First-principles data

compound & case & theory & remark & initial-state component of the Mo 3d5/2 binding energy shift with respect to Mo coordinated by 6 F atoms in gaseous MoF$_6$ [eV] \\
\hline
hydroxylated h-La$_2$O$_3$(0001) with 10.0 OH nm⁻² & Mo atom (bonded to 6 F, and to O of the surface) of intact adsorbed MoF6, θ = 0.83 nm⁻² & r²SCAN ΔSCF on r²SCAN+rVV10 geometries & not checked against measurements; one of several forms of this termination; the surface is metastable, as it has a lower form; a bond of the surface opens; less sure for a transition metal in a compound & -3.37 \\